Calculated properties

N on O's site near the interface of amorphous Al2O3 on amorphous InGaZn4O7, 5.2 Å into the amorphous Al2O3 from interface 1, at a site bonded to 3 Al by HSE06 (remark: one site in one model; a metastable level; this method missed its lab check) => trap energy ET − EV for the +1/0 transition, with respect to the a-InGaZn4O7 valence band 2.12 eV, energy from the +1/0 transition level up to the amorphous InGaZn4O7 CBM 0.36 eV, trap energy ET − EV for the +1/0 transition, with respect to the a-Al2O3 valence band 2.26 eV, energy from the +1/0 transition level up to the amorphous Al2O3 CBM 3.17 eV, trap energy ET − EV for the 0/-1 transition, with respect to the a-InGaZn4O7 valence band 2.04 eV, energy from the 0/-1 transition level up to the amorphous InGaZn4O7 CBM 0.44 eV
C replacing O near the interface of an amorphous HfO2 layer on amorphous InGaZn4O7, 0.2 Å into the a-HfO2 from interface 1 by HISS (remark: one site in one model; a metastable level in HSE06; includes a wider rearrangement of the stack; the same calculation in HSE06 missed its lab check) => trap energy ET − EV for the +3/+2 transition, with respect to the a-InGaZn4O7 valence band 3.14 eV, trap energy ET − EV for the +1/0 transition, with respect to the a-InGaZn4O7 valence band 3.32 eV